an optimally tuned hybrid (PBE-based, with a spin-orbit correction) gives AlRbI3 [P2_1/c, #14] an offset of the lowest direct gap above the band gap, calculated with the optimally tuned hybrid of 0.15 eV.